| Formula | Symmetry | System | Method | Remark | DOS near E$_{F}$ (about ±0.2 eV) [states/eV per atom] |
|---|---|---|---|---|---|
| CuInGa3 | P21/m | (010) surface, 3.9 Å film | LDA | doubtful | 0.335 |
| Sr-Ni-Cu compound Sr$_{2}$NiCu | P6$_{3}$/mmc, hexagonal | - | r2SCAN | - | 0.753 |
| Pd-Au compound Pd$_{7}$Au$_{3}$ | C2/m, monoclinic | - | HSE06 | - | 0.578 |
| Hf6GaBi2 | P-62m | (10-10) surface, 19.7 Å film | HSE06 | - | 0.497 |
| TaIr2 | - | (010) film, about 12 Å thick | r2SCAN | - | 0.588 |
| HgSb2 | I41/amd | - | HSE12s | doubtful | 0.302 |
| In-Sn compound InSn$_{5}$ | Cmmm, orthorhombic | (010) slab, slab thickness = 7.2 Å | PBEsol | doubtful | 0.616 |
| zirconium cobalt silicide Zr$_{3}$CoSi$_{2}$ | Pnma, orthorhombic | (001) slab, slab thickness = 10.3 Å | HSE06 | - | 0.557 |